Calculated properties

LAK predicts that Co₄PdFe (space group Pmm2) has a total magnetic moment per atom of 1.8 μB/atom.
r2SCAN gives ordered Ga₀.₈Al₀.₂Sb (space group Cm) (-0.8% biaxial strain in the (11-20) plane) a cell volume per atom of 29 Å3/atom.
PET-OMAD-S+D3(BJ) (machine-learned potential) gives In2GaAlSb4 (space group R3m) a lowest optical phonon frequency at Γ (imaginary shown as negative) of 27.71 1/cm.
r2SCAN gives CoNiAs (space group Pnma) a cell volume per atom of 12 Å3/atom.
rev-vdW-DF2 gives VSn₄S₈Se₂ (space group P3m1) a cell volume per atom of 23 Å3/atom.
PBEsol gives PdCrO4 (space group Cmmm) (spins up-up-down) a cell volume per atom of 10 Å3/atom.
LDA predicts that C₂₂H₁₂S₄ (space group P1̄) (at 1 GPa) has a computed minimum direct band gap of 1.546 eV.
r2SCAN+D3(BJ) predicts that AlSe₂ (space group Pa3̄) has a density of states N(E) averaged over approximately EF ± 0.4 eV of 0.593 states/eV per atom and a total-energy difference E − E_P1 of 135.6 meV per atom.